Task: estimate the WC result for NaLuAs₂O₆ in No. 146.
Answer: hole mass (harmonic mean over directions) 1.647 m_e

Task: estimate the LDA result for GaBNP in No. 26.
Answer: volume 11.6 Å³/atom

Q: What does HISS give for ScRhPt2 in P4/mmm (-2% uniaxial strain along [100]) (remark: without LO-TO splitting)?
A: The highest zone-center phonon is 253 cm-1.

Task: estimate the PET-OMat-S (machine-learned potential) result for Ti₂Mo₂C₃ in No. 12 (under biaxial strain of +2.25% in the (001) plane).
Answer: volume 11.8 Å³/atom

Q: What does HISS give for MgTi₂Cr in No. 123 (constrained to the MgTi₂Mo lattice) (remark: without LO-TO splitting)?
A: The highest zone-center phonon is 342 cm-1.

Task: estimate the PBEsol result for SrZn₃Ag₂ in No. 191.
Answer: resistivity times mean free path, ρλ (along c) 9.334 10⁻¹⁶ Ω m²

Q: What does PET-OMAD-S (machine-learned potential) give for SrTlClBr2 in P21/m?
A: The bulk modulus is 18 GPa.

Task: estimate the r2SCAN result for ZnSiN₂ in No. 166.
Answer: electron effective mass 0.42 m_e

Task: estimate the PBEsol result for Cs₂AsF₅ in No. 107.
Answer: shear modulus (Hill average) 6.83 GPa, Young's modulus (Hill average) 18.06 GPa, elastic constant C11 24.12 GPa, elastic constant C12 10.24 GPa and elastic constant C13 13.51 GPa

Q: What does HSE06 give for Sc2B3C in Imm2?
A: The density of states within about 0.2 eV of the Fermi level is 0.184 states/eV per atom.

Task: estimate the PET-OMat-S (machine-learned potential) result for ordered Si₀.₅Sn₀.₅ in No. 44 (pressure: 2 GPa).
Answer: volume 28.3 Å³/atom

Task: estimate the HSE06 result for BaLaO₂Cl in No. 99.
Answer: theoretical band gap 4.61 eV